Computed values

r²SCAN+rVV10 run on SrTiO3(110) (Pm-3m)/HfGeTe4(010) (Cmc21) stack finished: work of separation (WoS) = 0.36 J/m², minimum interfacial distance = 2.78 Å, interface dipole potential step ΔV = 0.04 eV
r²SCAN+rVV10 run on Co(0001) coating on andalusite-type Al2SiO5(101) (remark: this method failed a lab check: a work of adhesion's change between two substrates) finished: interfacial cleavage energy = 0.98 J/m², work of adhesion (limited to the metal's work of cohesion) = 0.98 J/m², wetting angle = 128 °
r²SCAN+rVV10 run on AlTaO4(010) (Pbcn)/CaO2(001) (I4/mmm) stack finished: work of separation (WoS) = 1.18 J/m², minimum interfacial distance = 2.08 Å, interface dipole potential step ΔV = 1.10 eV
r²SCAN+rVV10 run on R-3m Ba2NF(0001) on P-3m1 CaMg2Sb2(0001) finished: work of separation (WoS) = 0.91 J/m², minimum interfacial distance = 1.91 Å, interface dipole potential step ΔV = -0.86 eV